crystal; symmetry; system; functional; result
orthorhombic TaRuP; Pnma, no. 62; neutral Ta vacancy defect, 24-atom supercell, elemental reference states; GGA-PBEsol; formation energy 2.66 eV
tetragonal RhCu₈(110) surface; I4/mmm, no. 139; 21.5 Å thick; PET-MAD-S 1.6 (machine-learned potential); surface energy 1.77 J/m²